Calculated properties

compound & system & theory & remark & result \\
\hline
amorphous SiO$_2$ with a surface concentration of 1.4 free –OH sites/nm² & etch step (*O)2SiF2 + HF(g) → (*O)SiF3 + *OH (HF breaking the Si-O back bond, with a neighbouring group of the surface as the proton's relay; once the site has reacted with 1 HF), reacting Si: initial d(Si-F) = 1.58, 1.58 Å, d(Si-O) = 1.59, 1.60 Å, 1.60 Å bond broken, 1.45 nm² supercell & r2SCAN+rVV10 & one patch of a glass that a learned potential made; one site of one small amorphous model; the surface is metastable, as it has a lower form & slab HOMO energy vs. vacuum before the reaction step -8.13 eV; E$_{LUMO}$ (slab, before reaction, vs. vacuum) -2.26 eV \\
Si(110), with one H on each top Si atom & etch step (*Si)SiCl3 → *SiCl + SiCl2(g) (SiCl2 leaving; once the site has reacted with 2 HCl), 1.25 nm² cell & r2SCAN+rVV10 & its k-points omit Γ, so the gap may be too wide; may include the relief of strain in an etched pit & vacuum-referenced energy of the slab's highest occupied state after reaction and desorption of any volatile product -5.41 eV; vacuum-aligned lowest unoccupied level of the product slab, free of gaseous products -3.29 eV \\